Simulation summary

## amorphous Al<sub>2</sub>O<sub>3</sub> surface with an OH density of 7.2 nm⁻², methylsilane adsorbed, 1.11 nm² cell, gas at 10 Pa
transition-state theory on r2SCAN+rVV10 results
remark: not checked against measurements; includes a surface proton's move; one patch of a glass that a learned potential made; the slab has a lower form
log10 of the equilibrium fractional coverage by the intact molecule, ignoring reactions (250 °C): -7.1

## gaseous GeEt2Cl2, name: dichlorodiethylgermane
ωB97X-D3(BJ) results
Ge-C distance (center to ligand): 1.935 Å
Ge-Cl distance (center to ligand): 2.156 Å
C-Ge-C angle: 118 degrees
C-Ge-Cl angle: 108 degrees
Cl-Ge-Cl angle: 106 degrees

## reaction Si(OH)F<sub>2</sub>-OSiH<sub>3</sub> + HF + HCl (aq, Si-O cleavage, SiO<sub>2</sub> cluster model), 3 further explicit waters, etchant at 1 mol/L, its parts already together, associative path
r2SCAN-D4/SMD//B3LYP-D4 results
remark: this method missed its lab check; the change with temperature is unreliable
log10 of the Eyring rate per bond in s⁻¹ (80 °C, 1 mol/L of preassociated etchant): 5.0

## vapor-phase ligand metathesis of BCl<sub>3</sub> with Zn(C<sub>2</sub>H<sub>5</sub>)<sub>2</sub> giving BCl<sub>2</sub>CH<sub>2</sub>CH<sub>3</sub> and Zn(C<sub>2</sub>H<sub>5</sub>)Cl
ωB97X-D3(BJ) results
B-Cl distance (reacting bond in the first reactant): 1.74 Å
B-Cl Mayer bond order (reacting bond in the first reactant): 1.33
Hirshfeld charge on the B in the first reactant: 0.16 e
Zn-C distance (reacting bond in the second reactant): 1.96 Å
Zn-C Mayer bond order (reacting bond in the second reactant): 0.97
Hirshfeld charge on the Zn in the second reactant: 0.48 e

## gaseous Ti(OEt)2, name: diethoxotitanium
binary-encounter-Bethe (BEB) theory on Hartree-Fock orbitals with an ωB97M-V threshold results
remark: not checked against measurements; Hartree-Fock's electronic state may differ from DFT's
electron-impact ionization rate coefficient (Maxwellian electrons, kT = 2 eV): 7.3e-16 m³/s
electron-impact ionization rate coefficient (Maxwellian electrons, kT = 3 eV): 4.1e-15 m³/s
electron-impact ionization rate coefficient (Maxwellian electrons, kT = 5 eV): 2.3e-14 m³/s
electron-impact ionization rate coefficient (Maxwellian electrons, kT = 10 eV): 1.2e-13 m³/s

## alpha-quartz SiO<sub>2</sub> (#154), substitutional Cu on the Si site (Cu<sub>Si</sub>), charge +1, spin 2, about C2 symmetry, nucleus: O with 2 Si at 1.61 to 1.62 Å, 4.01 Å from the atom with the most spin, mean of 2 alike
DD-PBE0 on HSE06 geometries results
remark: a lower, rearranged state exists
isotropic ¹⁷O hyperfine coupling a: -0.20 MHz
axial ¹⁷O hyperfine coupling b (A∥ = a + 2b): -1.43 MHz
quadrupole coupling eQVzz/h of ¹⁷O: -5.30 MHz
net spin on the atom (in its Voronoi cell): 0.027 electrons

## an isolated pair of neutral Ti and La atoms, lowest electronic state found, relative to the separate atoms
scalar-relativistic Hartree-Fock results
remark: not checked against measurements
interaction energy (0.7 Å apart): 634.5 eV
interaction energy (0.8 Å apart): 403.2 eV
interaction energy (0.9 Å apart): 267.3 eV
interaction energy (1 Å apart): 174.1 eV
interaction energy (1.1 Å apart): 114.4 eV
interaction energy (1.2 Å apart): 77.42 eV

## Re<sub>2</sub>Al (#139), Re_Al-V_Al pair
r2SCAN results
remark: this method missed its lab check on diffusion in compounds; uses lower magnetic states in which it wasn't relaxed
effective formation energy (stoichiometric crystal at 300 °C): 4.01 eV

## β-Si<sub>3</sub>N<sub>4</sub> (#176), substitutional Rh on the Si site (Rh<sub>Si</sub>), net spin 0 μB at charge -3 and 1 μB at charge -4
r2SCAN results
remark: one charge is never the lowest (negative U); the spin is unsure; an unsure charge correction
mass-weighted displacement ΔQ between the charge states (-3/-4): 3.11 amu^½ Å
largest displacement of an atom between the charge states (-3/-4): 0.25 Å

## HCOOH adsorbed at the bare (010) face of α-MoO<sub>3</sub>, coverage 0.77 per nm², intact
HSE06-D3//r2SCAN+rVV10 results
adsorption energy (negative if bound): -0.37 eV

## reaction (MeCp)* → cyclo[C(CH2)CHCHCHCH]* + H* on Rh(111)
optB88-vdW//rev-vdW-DF2 results
remark: not checked against measurements
reaction energy (each species adsorbed separately): -0.34 eV

## Al-terminated θ-CuAl2(110) with 8.0 O atoms per nm², deposited at random and annealed, mean of 2 samples, cut with its top layer 1.35 Å above the next (Al) layer, termination variant 1, 163 Å² surface cell
r2SCAN + Boltzmann transport results
remark: this method missed its lab check on pure metals
diffuseness 1 - p of electron scattering (share of drift momentum lost, 0 if specular): 0.759
added resistivity times thickness per surface of a thick film (averaged over current directions): 9.93 μΩ cm nm
added resistivity times thickness per surface of a thick film (current along [001]): 9.82 μΩ cm nm
added resistivity times thickness per surface of a thick film (current along [1-10]): 10.04 μΩ cm nm